Computed values

SevenNet-0 (machine-learned potential) predicts that the Li2NbSe4V (11-20) surface [P-6m2, #187] (8.6 Å slab) has a surface formation energy of 0.62 J m-2.